DFT results

Ni3Ga2Al (space group Cmmm); PBEsol; crystal density 8.03 g/cm^3; energy relative to the most stable decomposition products 22 meV/atom; D(EF) 0.40 per eV per atom
BaZr2IrTe6 (space group C2/m); r2SCAN; crystal density 6.15 g/cm^3; energy relative to the most stable decomposition products 147 meV/atom; E_coh per atom 4.40 eV/atom